Simulation summary

Q: What does PBEsol+D3 give for a neutral aluminum-on-indium antisite (site 4 of 4) in orthorhombic ordered In0.625Al0.375As in P222, #16 (32-atom cell, from the pure elements) (remark: doubtful: it includes the strain energy of another functional's geometry)?
A: The formation energy is -0.26 eV.

Task: estimate the r2SCAN result for a neutral phosphorus-on-arsenic antisite (site 2 of 6) in trigonal ordered GaP0.25As0.75 in P3m1, #156 (48-atom cell, from the pure elements).
Answer: formation energy -0.13 eV